DFT results

According to DD-PBE0 on HSE06 geometries, the magnesium–calcium complex (Mg_Al–Ca_Al) in alpha-aluminum oxide [R-3c, No. 167] (charge -1, spin 1/2, about C1 symmetry, nucleus: Al with 6 O at 1.82 to 1.98 Å, 1.92 Å from the atom with the most spin) has a quadrupole coupling constant CQ(²⁷Al) of 3.86 MHz and a site spin magnetisation (Voronoi-cell integration) of -0.009 electrons.
At the PBEsol on HSE06 geometries level, the zirconium–boron complex (Zr_Al–B_Al) in wurtzite aluminum nitride [P6_3mc, No. 186] (charge 0, spin 1/2, about C1 symmetry, nucleus: Al with 4 N at 1.89 to 1.91 Å, 5.31 Å from the atom with the most spin) (remark: the sign means little, as η is near 1) shows a quadrupole coupling constant CQ(²⁷Al) of -1.27 MHz.